Mg$_3$Ir$_3$Zn$_2$B [P$\bar{6}$2m] by DFT-r2SCAN => ⟨q$_{Bader}$⟩(Mg) 1.62 e, ⟨q$_{Bader}$⟩(Ir) -1.36 e, ⟨q$_{Bader}$⟩(Zn) -0.43 e, ⟨q$_{Bader}$⟩(B) 0.05 e
Ti$_4$NiSi$_4$ [Pnma] by DFT-r2SCAN => 3d-projected electron count per Ti site in the occupied bands 3.0, occupied Ti 3d band center relative to the Fermi level -1.95 eV, 3d-projected electron count per Ni site in the occupied bands 8.9, occupied Ni 3d band center relative to the Fermi level -2.84 eV, 3p-projected electron count per Si site in the occupied bands 3.1, occupied Si 3p band center relative to the Fermi level -3.80 eV
Ca$_3$Mg$_2$In$_2$ [Immm] by DFT-r2SCAN => interband ε$_2$ at 3 eV 8.0, interband ε$_2$ at 5 eV 3.7
Ba$_4$AuAsO [Cmcm] by r2SCAN+rVV10 (remark: metallic, and in good metals electrons carry most of the heat) => K/μ 2.31, longitudinal elastic wave velocity (v$_l$) 3.21 km s⁻¹, transverse sound velocity 1.68 km s⁻¹, average sound speed v$_{avg}$ 1.88 km s⁻¹, θ$_D$ 175 K, minimum lattice thermal conductivity κ$_{min}$ 0.36 W/(m K)